First-principles data

formula, system, method, remark, result
amorphous In-Ga-Zn oxide (In:Ga:Zn = 3:1:1), "In atom (bonded to 5 O; 2.50 Å from the defect) at an O vacancy holding one H (charge -1; as H on metal; the missing O was bonded to 3 In and 1 Ga; nearest metals Ga at 1.4 Å, In at 2.0 Å, In at 2.5 Å, In at 3.6 Å and Ga at 3.9 Å)", DFT (r2SCAN), "such values missed their lab check, which had only other elements; a learned potential made the glass; metals trap two of the electrons, and in HSE06 such forms are almost never as stable as charge +1", quadrupole coupling C_Q of ¹¹⁵In -212 MHz; field-gradient asymmetry η 0.24
Re(0001) at a terrace loading of 5.7 Cl/nm², "etch step *ReCl3 + *Cl → ReCl4(g) (the Re is an adatom, and takes Cl from the terrace), 1.05 nm² cell", r²SCAN+rVV10, -, Bader charge of the reacting Cl atom at the transition state -0.52 e